Al6 Ru1 Si2 (P$\bar{6}$2m); PET-OMat-S (machine-learned potential); bulk modulus: 96 GPa
Mo2 Rh3 Ru1 Si2 (I4mm); PET-OMat-S (machine-learned potential); bulk modulus: 243 GPa
half-Heusler magnesium silver antimonide; PBEsol; bulk modulus: 67 GPa
Ca1 Cu1 Mg1 (I4mm); HSE06; bulk modulus: 37 GPa